Simulation summary

Crystal; System; Theory; Remark; Ga 2p core-level shift (CLS) from the mean Ga binding energy in the pristine film [eV]
InGaZnO4 in a low-density amorphous state at 4.75 g/cm³; "Ga atom (with a share of the trapped electrons; neighbours O at 1.83, 1.88 and 1.88 Å; nearest metal In at 2.74 Å; 6.31 Å from the defect) at interstitial H (charge -1; as a hydroxyl; nearest metals In at 2.7 Å, In at 2.8 Å, In at 2.8 Å, Ga at 2.8 Å and Ga at 2.9 Å)"; r2SCAN ΔSCF; "not checked against measurements; a learned potential made the glass; it may ionize in a larger cell; metals trap two of the electrons, and in HSE06 such forms are almost never as stable as charge +1; includes a lasting rearrangement of the glass; without the cell's charged background, about 0.2 eV higher per unit of positive charge"; -0.62